Computed values

4H-silicon carbide, Cu-for-Si substitution, 4H polytype, charge -2, spin 1/2, on the hexagonal site of Si, about Cs symmetry, nucleus: C with 3 Si at 1.82 to 1.85 Å and 1 Cu at 2.01 Å, 2.01 Å from the atom with the most spin, mean of 2 alike by r²SCAN on HSE06 geometries (remark: in a test radical the isotropic part was over 25% off the all-electron value) => isotropic ¹³C hyperfine coupling a 47.3 MHz, axial ¹³C hyperfine coupling b (A∥ = a + 2b) 19.6 MHz